First-principles data

La3Ag4Sn2 (C2/m) was studied in r²SCAN, where its orbital-resolved DOS at EF for La 5d (eV⁻¹ per La atom) equals 0.42, its orbital-resolved DOS at EF for La 4f (eV⁻¹ per La atom) equals 0.058, its orbital-resolved DOS at EF for Ag 4d (eV⁻¹ per Ag atom) equals 0.023, its orbital-resolved DOS at EF for Sn 5s (eV⁻¹ per Sn atom) equals 0.008 and its orbital-resolved DOS at EF for Sn 5p (eV⁻¹ per Sn atom) equals 0.24. The Mössbauer hyperfine parameters of 193Ir in LaIr2Al3 (P6/mmm) was studied in r²SCAN, where its chemical isomer shift of Ir relative to iridium metal equals 0.15 mm/s. Within r²SCAN, LaNi2As2 (I4/mmm) is found to have a volume-normalised absorption cross-section of a small spherical particle in water over 400–700 nm of 21 μm²/μm³ and a volume-normalised absorption cross-section of a small spherical particle in water over 700–1350 nm of 6.0 μm²/μm³. ZrNiP (P63/mmc) was studied in r²SCAN, where its imaginary part of the interband dielectric function at 3 eV equals 13 and its imaginary part of the interband dielectric function at 5 eV equals 12. Within r2SCAN+U+rVV10, KYCuBr6 (C2) is found to have a hull distance of 56 meV/atom and a density ρ of 3.81 g/cm^3. Within r2SCAN+U, MgMo2O4 (Fd-3m) is found to have a conduction-band effective mass of 0.56 m0. Ce2AuP2O (P-1) was studied in r2SCAN shifted to the HSE06 gap, where its computed absorption onset relative to the band gap equals 0.27 eV, its optical absorption edge at 10 μm⁻¹ (direct transitions only) equals 0.76 eV, its coefficient of direct absorption for 589 nm light equals 27 per μm and its ideal solar conversion efficiency of a 0.5 micron thick PV cell without phonon-assisted absorption equals 7.4 %. Tl2WF6 (P21/c) was studied in r2SCAN+U, where its NN W–F separation equals 1.95 Å and its NN Tl–F separation equals 2.74 Å.